compound	symmetry	case	functional	result
tetragonal HfO8Si2Zr	I-4m2, #119	-4.5% biaxial strain in the (001) plane, other dimensions held	DFT (PBEsol)	average distance from each atom to its closest neighbor 1.667 Å; shortest Si nearest-neighbour distance 1.598 Å; distance from silicon to the furthest atom in its first coordination sphere 1.599 Å
orthorhombic C2HfTi	Pmmn, #59	+2.25% biaxial strain in the (010) plane, other dimensions held	DFT (PBE)	average distance from each atom to its closest neighbor 2.251 Å; shortest C nearest-neighbour distance 2.238 Å; distance from carbon to the furthest atom in its first coordination sphere 2.363 Å
rhombohedral Cu3NiPt	R3m, #160	+3% biaxial strain in the (0001) plane, other dimensions held	DFT (PBEsol)	average distance from each atom to its closest neighbor 2.538 Å; shortest Pt nearest-neighbour distance 2.640 Å; distance from platinum to the furthest atom in its first coordination sphere 2.688 Å
orthorhombic O4SbSc	Cmmm, #65	+1.8% shear strain between [001] and [010]	DFT (PBE)	average distance from each atom to its closest neighbor 2.018 Å; shortest O nearest-neighbour distance 1.976 Å; distance from oxygen to the furthest atom in its first coordination sphere 2.180 Å
monoclinic Ge7Si9	Pm, #6	+2.4% biaxial strain in the (010) plane, other dimensions held	DFT (PBEsol)	average distance from each atom to its closest neighbor 2.416 Å; shortest Ge nearest-neighbour distance 2.430 Å; distance from germanium to the furthest atom in its first coordination sphere 2.513 Å
VSe2	-	sheet, on the lattice of NbSe2	DFT (PBEsol)	average distance from each atom to its closest neighbor 2.515 Å; thickness between the outermost atoms 3.118 Å; average distance from the V site to its 6 nearest neighbors 2.515 Å
tetragonal LaNiSi	I4_1md, #109	-3% biaxial strain in the (001) plane, other dimensions held	DFT-LDA	average distance from each atom to its closest neighbor 2.518 Å; shortest Ni nearest-neighbour distance 2.285 Å; distance from nickel to the furthest atom in its first coordination sphere 2.294 Å
PdPtNi6	P4/mmm	+1.12% shear strain between [001] and [110]	DFT (PBEsol)	average distance from each atom to its closest neighbor 2.531 Å; shortest Ni nearest-neighbour distance 2.531 Å; distance from nickel to the furthest atom in its first coordination sphere 2.553 Å